compound, symmetry, method, remark, result
TmMgGa, P-62m, r2SCAN+SOC, "The undoped crystal's own electrons and holes change the coefficient by 10 μV/K or more up to 10²⁰ per cm³ at 300 K, up to 10²¹ at 600 K and up to 10²¹ at 900 K, and the second set's often at heavier doping and lower temperature too. Those values, of which some even have their sign reversed, hang on the overlap, and on giving electrons and holes the same relaxation time. r2SCAN can close a real gap. In the DFT code and without spin-orbit coupling, HSE06 gives these bands no gap", intrinsic S at T = 300 K (DOS scattering model) 9 μV/K; intrinsic S at T = 600 K (DOS scattering model) 11 μV/K; intrinsic S at T = 900 K (DOS scattering model) 8 μV/K
CaScAlSiO6, C2, r2SCAN, -, u_rms(O) along a at 298 K 0.078 Å; r.m.s. amplitude of vibration of oxygen parallel to the b axis at 298 K 0.082 Å; u_rms of O along c at 298 K 0.078 Å